Calculated properties

At the HSE06 hybrid DFT level, Br substituting for Cl in K4MnCl6 in Im-3m (1 in 18) shows a substitutional energy of 0.3 eV.

According to MACE-MPA-0 (machine-learned potential), cadmium on the indium site in orthorhombic Zn$_{2}$InPN$_{4}$ in Pmn2$_{1}$ (1 in 4) has a substitutional energy of 0.9 eV.